Calculated properties

Compound, Case, Method, Remark, Change in E_ads with respect to the pristine surface (positive = less strongly bound) [eV]
NH2 on Cp-precovered Mo(110) (1.7 Cp/nm²), A = 1.75 nm², RPBE//rev-vdW-DF2, the same calculation in rev-vdW-DF2 missed its lab check on clean surfaces; the clean surface's cell may differ in width, 0.17
Ru(tmm)(CO)3 adsorbed on Ru(0001) precovered with 10.1 O per nm², "1.59 nm² cell, tmm: trimethylenemethane", RPBE//rev-vdW-DF2, the same calculation in rev-vdW-DF2 missed its lab check on clean surfaces; an adsorbed state may be short-lived, 2.17
Rh(C2H4)2Cp adsorbed on Rh(111) precovered with 5.7 NH per nm², A = 1.57 nm², rev-vdW-DF2, this method missed its lab check on clean surfaces; it binds differently on the clean surface, 0.54